First-principles data

## diamond cubic silicon in Fd-3m, Ge–Co complex (Ge$_{Si}$–Co$_{i}$), charge +1, spin 1, about C2v symmetry
DD-PBE0 on HSE06 geometries results
sum of Co atomic spin populations: 1.60 electrons
sum of Ge atomic spin populations: 0.00 electrons
sum of Si atomic spin populations: 0.40 electrons

## cubic indium(III) oxide, Co dopant on an In site (CoIn), charge +1, spin 1/2, on the In site with 6 O at a mean 2.18 Å, about S6 symmetry
DD-PBE0 on HSE06 geometries results
sum of Co atomic spin populations: 1.29 electrons
sum of In atomic spin populations: 0.02 electrons
sum of O atomic spin populations: -0.31 electrons

## baddeleyite-type hafnia, Co dopant on a Hf site (CoHf), charge 0, spin 5/2, about C1 symmetry
HSE06 hybrid DFT results
remark: a lower, rearranged state exists
sum of Co atomic spin populations: 3.20 electrons
sum of Hf atomic spin populations: -0.01 electrons
sum of O atomic spin populations: 1.80 electrons